Task: estimate the r²SCAN result for Ba$_{2}$CuWO$_{6}$ in I4/mmm.
Answer: calculated density 7.61 g/cm^3, formation energy ΔE$_{cp}$ relative to the most competing phases 10 meV per atom and cohesive energy E$_{c}$ 5.80 eV/atom

Q: What does r²SCAN give for Ca2WO5 in C2/c?
A: The calculated density is 5.78 g/cm^3 and the cohesive energy E$_{c}$ is 6.25 eV/atom.

Q: What does r2SCAN+rVV10 give for LuBr in R-3m?
A: The calculated density is 7.49 g/cm^3, the formation energy ΔE$_{cp}$ relative to the most competing phases is 27 meV per atom, the cohesive energy E$_{c}$ is 4.38 eV/atom and the Fermi-level density of states is 0.43 per eV per atom.

Task: estimate the r2SCAN+rVV10 result for Cs$_{2}$Ag$_{3}$BH$_{4}$ in P3.
Answer: calculated density 4.55 g/cm^3, formation energy ΔE$_{cp}$ relative to the most competing phases 50 meV per atom, cohesive energy E$_{c}$ 2.90 eV/atom and Fermi-level density of states 0.15 per eV per atom

Task: estimate the r²SCAN result for CsZnSb in P2$_{1}$/c.
Answer: calculated density 4.68 g/cm^3, formation energy ΔE$_{cp}$ relative to the most competing phases 39 meV per atom and cohesive energy E$_{c}$ 2.04 eV/atom

Task: estimate the r²SCAN result for Li$_{2}$SrSiS$_{4}$ in I-42m.
Answer: calculated density 2.61 g/cm^3, formation energy ΔE$_{cp}$ relative to the most competing phases -25 meV per atom and cohesive energy E$_{c}$ 4.26 eV/atom
Experiment gives Li2SrSiS4 (I-42m) a density of 2.661 g/cm³ (tetragonal, X-ray density).

Q: What does r²SCAN give for Ca$_{13}$Mg$_{8}$Te$_{7}$O$_{42}$ in Cm?
A: The calculated density is 4.65 g/cm^3, the formation energy ΔE$_{cp}$ relative to the most competing phases is 30 meV per atom and the cohesive energy E$_{c}$ is 5.02 eV/atom.

Q: What does optB86b-vdW give for SbTe$_{3}$ in R-3m?
A: The calculated density is 6.45 g/cm^3 and the Fermi-level density of states is 0.00 per eV per atom.

Q: What does r2SCAN+rVV10 give for GeS in C2/m?
A: The calculated density is 3.67 g/cm^3, the formation energy ΔE$_{cp}$ relative to the most competing phases is 33 meV per atom and the cohesive energy E$_{c}$ is 3.84 eV/atom.
When GeS (Pnma) is measured, the cohesive energy is 715 kJ/mol (heats of formation). When GeS (amorphous) is measured, the density is 3.31 g/cm³ (red-brown form, specific gravity).

Task: estimate the r²SCAN result for Ag2ThF6 in P-62m, no. 189.
Answer: calculated density 7.27 g/cm^3, formation energy ΔE$_{cp}$ relative to the most competing phases -2 meV per atom and cohesive energy E$_{c}$ 4.88 eV/atom

Q: What does r²SCAN give for Ni$_{3}$Pt$_{2}$AgGaTe$_{2}$ in I4mm?
A: The calculated density is 10.42 g/cm^3, the cohesive energy E$_{c}$ is 4.18 eV/atom and the Fermi-level density of states is 0.463 per eV per atom.

Task: estimate the r²SCAN result for MgSiH$_{6}$ in R-3.
Answer: calculated density 1.42 g/cm^3 and cohesive energy E$_{c}$ 2.57 eV/atom

Q: What does r²SCAN give for CsRbAu2H4 in R-3m?
A: The calculated density is 4.76 g/cm^3, the formation energy ΔE$_{cp}$ relative to the most competing phases is 32 meV per atom and the cohesive energy E$_{c}$ is 2.48 eV/atom.

Task: estimate the GGA-PBEsol result for Na$_{5}$PS$_{4}$Br$_{2}$ in Amm2.
Answer: calculated density 2.41 g/cm^3

Q: What does GGA-PBEsol give for Ti3Te in Pm-3n?
A: The calculated density is 6.68 g/cm^3 and the Fermi-level density of states is 1.48 per eV per atom.

Task: estimate the r²SCAN result for HfTa$_{15}$O$_{35}$ in Pm.
Answer: calculated density 8.08 g/cm^3, formation energy ΔE$_{cp}$ relative to the most competing phases 73 meV per atom, cohesive energy E$_{c}$ 7.37 eV/atom and Fermi-level density of states 0.08 per eV per atom

Q: What does r²SCAN give for HgZnCr$_{2}$O$_{8}$ in C2/m?
A: The calculated density is 5.14 g/cm^3, the formation energy ΔE$_{cp}$ relative to the most competing phases is -1 meV per atom and the cohesive energy E$_{c}$ is 4.19 eV/atom.

Task: estimate the r²SCAN result for Sc$_{3}$ZrSb$_{2}$ in I4/mmm.
Answer: calculated density 5.61 g/cm^3, formation energy ΔE$_{cp}$ relative to the most competing phases 1 meV per atom, cohesive energy E$_{c}$ 4.68 eV/atom and Fermi-level density of states 0.76 per eV per atom

Q: What does r²SCAN give for LiMg$_{2}$AlO$_{4}$ in Cmmm?
A: The calculated density is 3.50 g/cm^3, the formation energy ΔE$_{cp}$ relative to the most competing phases is 11 meV per atom and the cohesive energy E$_{c}$ is 5.45 eV/atom.

Task: estimate the optB86b-vdW result for Se5O4 in P2.
Answer: calculated density 3.80 g/cm^3 and formation energy ΔE$_{cp}$ relative to the most competing phases 125 meV per atom

Q: What does r²SCAN give for CaScPd$_{2}$ in P4/mmm?
A: The calculated density is 6.27 g/cm^3, the formation energy ΔE$_{cp}$ relative to the most competing phases is -7 meV per atom, the cohesive energy E$_{c}$ is 4.39 eV/atom and the Fermi-level density of states is 0.53 per eV per atom.

Q: What does r2SCAN+rVV10 give for ThPt in Cmcm?
A: The calculated density is 14.56 g/cm^3, the formation energy ΔE$_{cp}$ relative to the most competing phases is -128 meV per atom, the cohesive energy E$_{c}$ is 7.51 eV/atom and the Fermi-level density of states is 0.60 per eV per atom.

Task: estimate the r2SCAN+rVV10 result for RbNaAs$_{2}$ in C222$_{1}$.
Answer: calculated density 3.54 g/cm^3 and cohesive energy E$_{c}$ 2.56 eV/atom

Task: estimate the r2SCAN+rVV10 result for Hf2S in P63/mmc.
Answer: calculated density 11.22 g/cm^3, formation energy ΔE$_{cp}$ relative to the most competing phases -39 meV per atom, cohesive energy E$_{c}$ 6.68 eV/atom and Fermi-level density of states 0.37 per eV per atom
Measurements on Hf2S (P63/mmc) find a density of 11 g/cm³ (x-ray).

Task: estimate the optB86b-vdW result for IrSbTe in P2$_{1}$3.
Answer: calculated density 10.90 g/cm^3 and formation energy ΔE$_{cp}$ relative to the most competing phases -83 meV per atom
When it is measured, the density is 11.2 g/cm³ (pyrite type, 298 K, ordered, X-ray density).

Q: What does r²SCAN give for RbVNF$_{3}$ in P4mm?
A: The calculated density is 3.51 g/cm^3, the formation energy ΔE$_{cp}$ relative to the most competing phases is 324 meV per atom and the cohesive energy E$_{c}$ is 4.49 eV/atom.

Q: What does r²SCAN give for Rb$_{2}$CdF$_{4}$ in I4/mmm?
A: The calculated density is 4.41 g/cm^3, the formation energy ΔE$_{cp}$ relative to the most competing phases is -2 meV per atom and the cohesive energy E$_{c}$ is 3.63 eV/atom.

Q: What does r2SCAN+rVV10 give for SiH$_{2}$ in Pnma?
A: The calculated density is 1.27 g/cm^3, the formation energy ΔE$_{cp}$ relative to the most competing phases is 35 meV per atom and the cohesive energy E$_{c}$ is 3.13 eV/atom.

Task: estimate the r²SCAN result for PrPdZn$_{4}$ in P-6m2.
Answer: calculated density 8.00 g/cm^3, formation energy ΔE$_{cp}$ relative to the most competing phases 1 meV per atom and Fermi-level density of states 0.44 per eV per atom

Task: estimate the r²SCAN result for GaNbTe in P4/nmm.
Answer: calculated density 7.44 g/cm^3, formation energy ΔE$_{cp}$ relative to the most competing phases 101 meV per atom, cohesive energy E$_{c}$ 4.24 eV/atom and Fermi-level density of states 0.38 per eV per atom

Task: estimate the r2SCAN+rVV10 result for K$_{3}$NaHfTe$_{4}$ in Pnma.
Answer: calculated density 3.98 g/cm^3, formation energy ΔE$_{cp}$ relative to the most competing phases 44 meV per atom and cohesive energy E$_{c}$ 3.43 eV/atom

Task: estimate the r2SCAN+D4 result for ZnGeCl$_{4}$ in P2$_{1}$/m.
Answer: calculated density 2.79 g/cm^3